DFT results

formula; symmetry; case; theory; surface energy [J/m2]
(100)-oriented BeCN2 surface; I-4m2; d_slab = 8.9 Å; r2SCAN+rVV10; 0.66
(11-20)-oriented AuNiPd2 surface; R-3m; d_slab = 4.1 Å; EAM (force field); 1.61